Simulation summary

r2SCAN+rVV10 with independent particles and HSE06's gap, at long wavelengths run on Cu2SiSe3 in Cmc21, gap: HSE06, wavelength: 589, thickness: 500 finished: static refractive index in the independent-particle approximation = 2.92, Δn(ω→0) in the IPA = 0.140
DFT (r2SCAN) run on LiInS2 in I41/amd finished: shear modulus G = 37 GPa, modulus of elasticity in tension = 91 GPa
r2SCAN+rVV10 run on BCs2InTe5 in P1 finished: calculated energy gap = 1.4 eV
hybrid DFT (HSE06) run on CuInLa2S5 in Cmc21 finished: calculated energy gap = 1.1 eV
hybrid DFT (HSE06) run on AcO4V in I41/a finished: calculated energy gap = 4.9 eV
DFT (r2SCAN) run on CaLa2Pd2 in R-3, H(i) finished: Eb of one added H atom = 0.87 eV, partial atomic volume of a single added H atom = -3.2 Å³, change in total magnetic moment of the cell on adding one H atom = 0.00 Bohr magnetons
DFT (r2SCAN) run on disodium molybdate (Na2MoO4) in Pnma finished: electron self-trapping energy = 0.97 eV, separation between the self-trapped electron level and the bottom of the conduction band = 2.14 eV, energy level below the CBM of an electron self-trapped on Mo = 2.14 eV
DFT (r2SCAN) run on Be4O5Sr in Cmm2 finished: magnetic moment per atom = 0.0 μB per atom
HSEsol run on O8S2Si in Pnnm finished: calculated lowest direct bandgap = 6.57 eV, ρ_calc = 3.16 g cm⁻³, formation energy ΔEcp relative to the most competing phases = 36 meV atom⁻¹
DFT (r2SCAN) run on Te8V9 in Pm finished: shear modulus G = 30 GPa, modulus of elasticity in tension = 75 GPa
DFT (r2SCAN) run on Na2NbO2(AsO4) in C2/c finished: magnetic moment per atom = 0.0 μB per atom
hybrid DFT (HSE06) run on AgAuBeO4 in Cmme finished: calculated energy gap = 1.5 eV
DFT (r2SCAN) run on LaO6SbSrZn in P21 finished: ρ_calc = 6.60 g cm⁻³, formation energy ΔEcp relative to the most competing phases = -4 meV atom⁻¹, crystal binding energy relative to isolated atoms = 5.24 eV atom⁻¹
r2SCAN+rVV10 run on AuI3Ra2 in P21/m finished: E_f = -1.7 eV atom⁻¹
DFT (r2SCAN) run on IrMgOsV in Pmma finished: E_f = -0.4 eV atom⁻¹
r2SCAN+rVV10 run on Ca2TeS in P63/mmc finished: shear modulus G = 34 GPa, modulus of elasticity in tension = 84 GPa
DFT (r2SCAN) run on Au24Ba11RbTh4Zn8 in P6/mmm finished: ρ_calc = 9.97 g cm⁻³, formation energy ΔEcp relative to the most competing phases = 19 meV atom⁻¹, crystal binding energy relative to isolated atoms = 3.61 eV atom⁻¹, density of states at the Fermi level = 0.58 per eV per atom
rev-vdW-DF2 run on FrRbS in Pnma finished: ρ_calc = 5.00 g cm⁻³
G0W0 from r2SCAN (with r2SCAN's spin-orbit coupling added) run on Bi2Ga4O9 in Pbam finished: calculated direct bandgap Eg,dir (G0W0 with SOC) = 4.62 eV, calculated minimum direct gap minus fundamental gap from G0W0 with spin-orbit coupling = 0.00 eV
DFT (r2SCAN) run on B2Co5FeTa2 in P4/mbm finished: V/N = 11 Å³ per atom
r2SCAN+rVV10 run on AlLaN4Sc2 in Cmcm finished: magnetic moment per atom = 0.0 μB per atom
DFT (r2SCAN) run on F4RbSc in Ima2 finished: ρ_calc = 3.16 g cm⁻³, formation energy ΔEcp relative to the most competing phases = 37 meV atom⁻¹, crystal binding energy relative to isolated atoms = 5.25 eV atom⁻¹
r2SCAN+U run on Be2MnO10Si2Y2 in P21/c (remark: the magnetic order is undecided) finished: maximum local magnetic moment = 4.17 Bohr magnetons, magnetisation μ0M = 0.00 T, magnetic energy difference ΔE = E_other − EFM (lowest-energy other order) = 0.0 meV per magnetic atom
r2SCANh run on MoN32Si15Zn16 in P1 (remark: the magnetic order is undecided) finished: magnetic moment per atom = 0.0 μB per atom